Simulation summary

crystal	system	theory	remark	d_min(Ir–Si), adsorbate Ir to surface Si [Å]	shortest bond from adsorbate Ir to surface Ir [Å]	d_min(C–Ir), adsorbate C to surface Ir [Å]	d_min(Cl–Si), adsorbate Cl to surface Si [Å]	longest Ir-C bond length in the adsorbate [Å]	longest C-O bond length in the adsorbate [Å]
IrCl(CO)3/IrSi(011) (b < a < c setting, Si-terminated) with 10.2 H/nm² preadsorbed	surface cell area 1.57 nm²	rev-vdW-DF2	the layer rearranges into a higher form than its reference, and a lower one may exist	2.31	2.86	1.96	2.19	2.22	1.18